HSE06 ΔSCF on r2SCAN+rVV10 geometries run on hydroxylated α-Al2O3(0001), with 15.3 bridging OH per nm², surface Al atom (bonded to 5 O, and to S of the adsorbate; 0.8 Å below the adsorbate-free surface's top heavy atom) beside the adsorbed product of the step OH* + EtSH → SEt* + H2O, coverage 0.73 per nm² (remark: its lab check passed, but had no case like this; its calibration, in a metal, may not carry over; the product may have lower forms) finished: Al 2p3/2 binding energy (referenced to the vacuum level of the adsorbate-free surface, calibrated to one measured line) = 77.64 eV
r2SCAN ΔSCF on r2SCAN+rVV10 geometries run on (101) face of alpha-cristobalite SiO2 carrying 4.9 hydroxyls per square nanometre as single silanols, Al atom (in C4H10AlO4; bonded to 2 O, and to 2 O of the surface) of the adsorbed product of the step O-AlMe(OiPr)* + O3 → O-Al(OiPr)(OOOMe)* (earlier: AlMe2(OiPr) monomer binds at O-H and loses Me as CH4), areal coverage of 0.61 per square nanometer (remark: its lab check passed, but had no case like this; its calibration, in a metal, may not carry over; the product may have lower forms) finished: Al 2p3/2 binding energy (referenced to the vacuum level of the adsorbate-free surface, calibrated to one measured line) = 80.28 eV
RPBE ΔSCF on r2SCAN+rVV10 geometries run on bare RuAl(110), surface Al atom (bonded to 6 Ru and 4 Al, and to Ta of the adsorbate; level with the adsorbate-free surface's top heavy atom) beside intact adsorbed TaF5, coverage 1.00 per nm² (remark: its lab check passed, but had no case like this; its calibration, in a metal, may not carry over) finished: binding energy Eb of the aluminum 2p3/2 level with respect to the Fermi energy after calibration to one experimental line = 71.90 eV
PBEsol ΔSCF on r2SCAN+rVV10 geometries run on clean (111) surface of aluminum, surface Al atom (bonded to 9 Al, and to Mo of the adsorbate; 0.1 Å above the adsorbate-free surface's top heavy atom; one of 3 alike) beside the adsorbed product of the step Mo(CO)6 → Mo(CO)5* + CO*, areal coverage of 0.91 per square nanometer (remark: its lab check passed, but had no case like this; the product may have lower forms) finished: binding energy Eb of the aluminum 2p3/2 level with respect to the Fermi energy after calibration to one experimental line = 72.81 eV, XPS chemical shift of Al 2p3/2 from the substrate component = 0.17 eV
PBEsol ΔSCF on r2SCAN+rVV10 geometries run on bare, unpassivated (110) NiAl, surface Al atom (bonded to 6 Ni and 2 Al, and to F of the adsorbate; 0.2 Å above the adsorbate-free surface's top heavy atom; one of 2 alike) beside intact adsorbed TaF5, areal coverage of 1.08 per square nanometer (remark: its lab check passed, but had no case like this; its calibration, in a metal, may not carry over) finished: binding energy Eb of the aluminum 2p3/2 level with respect to the Fermi energy after calibration to one experimental line = 72.96 eV
PBEsol ΔSCF on r2SCAN+rVV10 geometries run on F-covered AlN(0001) (3 F per 4 topmost Al), surface Al atom (bonded to 3 N and F; 1.8 Å below the adsorbate-free surface's top heavy atom) beside reacted AlMe2Cl (split into C2H6Al (on Al and F) and Cl (on Al)), areal coverage of 1.00 per square nanometer (remark: its lab check passed, but had no case like this; the slab has an unscreened polarization field; the slab's own field lowers the top's lines by roughly 0.55 eV against the substrate's; its calibration, in a metal, may not carry over; other products may be lower) finished: Al 2p3/2 binding energy (referenced to the vacuum level of the adsorbate-free surface, calibrated to one measured line) = 80.73 eV
RPBE ΔSCF on r2SCAN+rVV10 geometries run on clean (110) surface of molybdenum, Al atom (in C2H6Al; bonded to 2 C, and to 3 Mo of the surface) of reacted AlMe2Cl (split into C2H6Al (on Mo) and Cl (on Mo)), areal coverage of 0.89 per square nanometer (remark: its lab check passed, but had no case like this; its calibration, in a metal, may not carry over; other products may be lower) finished: binding energy Eb of the aluminum 2p3/2 level with respect to the Fermi energy after calibration to one experimental line = 72.25 eV